Computed values

In experiments on CoPt (CuAuI type, P4/mmm), the ordered moment is 1.6 μB (for Co, atomically ordered). When CoPt (Pm-3m, cubic) is calculated with PBEsol, the density of states within about 0.2 eV of the Fermi energy is 1.659 states/eV per atom and the largest local spin magnetic moment μ_spin is 1.989 μB. When R8 tin is calculated with PBE, the density of states within about 0.2 eV of the Fermi energy is 0.226 states/eV per atom and the E − E(diamond structure) is 75.85 meV per atom. When Ba2TiTaO6 (P4/mmm, tetragonal) (biaxially strained by -3% in the (001) plane) is calculated with r2SCAN, the density of states within about 0.2 eV of the Fermi energy is 0.211 states/eV per atom. We ran PBEsol on a sheet of Cu2Ga2SeSTe2 and found that its density of states within about 0.2 eV of the Fermi energy is 0.228 states/eV per atom. When Nb2Te3Se (P3m1, trigonal) is calculated with LDA, the density of states within about 0.2 eV of the Fermi energy is 0.858 states/eV per atom. When PdNi (R-3m) (+1.5% biaxial strain in the (0001) plane) is calculated with PBEsol, the density of states within about 0.2 eV of the Fermi energy is 1.589 states/eV per atom, the mean Fermi speed is 2.894 10⁵ m/s, the spin polarization near the Fermi level is -76.54 %, the largest local spin magnetic moment μ_spin is 0.792 μB, the strain energy Es is 6.178 meV per atom and the mean in-plane stress σ∥ (positive = tensile) is 5.248 GPa. We ran LDA on Ti2RuCu (P4mm, tetragonal) and found that its density of states within about 0.2 eV of the Fermi energy is 0.920 states/eV per atom and its mean Fermi speed is 2.781 10⁵ m/s. When CoPtGeSi (Pm, monoclinic) (biaxially strained by +1.5% in the (001) plane) is calculated with PBE, the density of states within about 0.2 eV of the Fermi energy is 0.248 states/eV per atom, the strain energy Es is 5.373 meV per atom and the mean in-plane stress σ∥ (positive = tensile) is 3.949 GPa. When Cd2OSe (R-3m, rhombohedral) is calculated with PBE, the density of states within about 0.2 eV of the Fermi energy is 0.160 states/eV per atom and the mean Fermi speed is 3.130 10⁵ m/s. We ran PW91 on Pd3Cu3Sn2 (R3m, rhombohedral) (in the Co3Cu3Sn2 lattice) and found that its density of states within about 0.2 eV of the Fermi energy is 0.304 states/eV per atom. We ran PBEsol on Bi2RuFeO6 (R3, rhombohedral) (biaxially strained by -1% in the (0001) plane) (remark: doubtful: the average over energy may be far from the value at the Fermi level itself, and can even change the other way) and found that its density of states within about 0.2 eV of the Fermi energy is 0.676 states/eV per atom. We ran PBE+SOC on PbGe (I-4m2, tetragonal) (in the PbSn lattice) and found that its density of states within about 0.2 eV of the Fermi energy is 0.688 states/eV per atom and its mean Fermi speed is 8.964 10⁵ m/s. We ran TPSS on δ′-niobium nitride (P63/mmc, hexagonal) and found that its density of states within about 0.2 eV of the Fermi energy is 0.188 states/eV per atom and its mean Fermi speed is 4.722 10⁵ m/s. We ran PBEsol on Zr2Ti3N5 (R-3m) (+3% biaxial strain in the (0001) plane) and found that its density of states within about 0.2 eV of the Fermi energy is 0.388 states/eV per atom, its strain energy Es is 25.79 meV per atom and its mean in-plane stress σ∥ (positive = tensile) is 13.22 GPa. We ran RPBE on NiMg (Pm-3m) and found that its density of states within about 0.2 eV of the Fermi energy is 0.587 states/eV per atom. We ran PBEsol on Nb2CN (R-3m, rhombohedral) (+2% (10-10) biaxial strain, out-of-plane dimension fixed) and found that its density of states within about 0.2 eV of the Fermi energy is 0.316 states/eV per atom, its mean Fermi speed is 7.052 10⁵ m/s, its strain energy Es is 18.46 meV per atom and its mean in-plane stress σ∥ (positive = tensile) is 13.37 GPa. We ran vdW-DF-C09 on W3Mn (R-3m, rhombohedral) and found that its density of states within about 0.2 eV of the Fermi energy is 0.814 states/eV per atom, its mean Fermi speed is 4.561 10⁵ m/s, its spin polarization near the Fermi level is 37.14 % and its largest local spin magnetic moment μ_spin is 1.365 μB. We ran r2SCAN on perovskite-type YRh3B and found that its density of states within about 0.2 eV of the Fermi energy is 0.674 states/eV per atom, its Voigt–Reuss–Hill shear modulus is 93.06 GPa, its aggregate Young's modulus Y (VRH) is 241.3 GPa, its elastic stiffness coefficient c11 is 371.9 GPa, its elastic stiffness coefficient c12 is 110.7 GPa and its elastic stiffness coefficient c44 is 73.98 GPa. When Hf3ZrC2N2 (Pm) (+1% uniaxial strain along [001]) is calculated with PBEsol, the density of states within about 0.2 eV of the Fermi energy is 0.251 states/eV per atom, the strain energy Es is 1.659 meV per atom and the longitudinal stress in uniaxial tension (+) or compression (−) is 4.475 GPa. We ran r2SCAN on ZrAlB4 (Pmmm, orthorhombic) (+2% (001) biaxial strain, out-of-plane dimension fixed) and found that its density of states within about 0.2 eV of the Fermi energy is 0.166 states/eV per atom. When PdAuSn6Bi2 (P2, monoclinic) (biaxially strained by -2.4% in the (100) plane) is calculated with LAK (remark: doubtful), the density of states within about 0.2 eV of the Fermi energy is 0.367 states/eV per atom. We ran r2SCAN on Ni2Cu3Al3 (C2/m, monoclinic) (biaxially strained by -1.5% in the (010) plane) and found that its density of states within about 0.2 eV of the Fermi energy is 0.323 states/eV per atom. We ran PBE on AgAl (R-3m) and found that its density of states within about 0.2 eV of the Fermi energy is 0.346 states/eV per atom. When Ta2B (P-3m1) is calculated with WC, the density of states within about 0.2 eV of the Fermi energy is 0.702 states/eV per atom and the mean Fermi speed is 4.027 10⁵ m/s.